First-principles data

Crystal & System & Theory & Remark & Mean lateral stress at the peak normal stress (tension positive) [GPa] & Shear stress acting on the interface plane at the normal-stress maximum [GPa] \\
\hline
substitutional Pb at the Σ7 (321)[-111] symmetric tilt grain boundary in fcc Al & Pb boundary coverage Γ = 1/(0.30 nm²), extension normal to the boundary at 0 K with the in-plane lattice clamped, bicrystal with 52 sites, least width 4.9 Å and 14 Å between adjacent boundaries & r²SCAN & a rearranged structure's, as it gave way in part first, so it may depend much on the loading steps & 4.2 & 0.0 \\